DFT results

OH-terminated amorphous HfO₂ (6.7 OH nm⁻²), surface Hf atom (bonded to 7 O and H; 3.7 Å below the adsorbate-free surface's top heavy atom) beside intact adsorbed AlHMe2, θ = 0.84 nm⁻² by PBEsol ΔSCF on r2SCAN+rVV10 geometries (remark: its lab check passed, but had no case like this; one small patch, and a learned potential made the glass; less sure for a transition metal in a compound) -> Hf 4f7/2 binding energy shift relative to the substrate peak 0.28 eV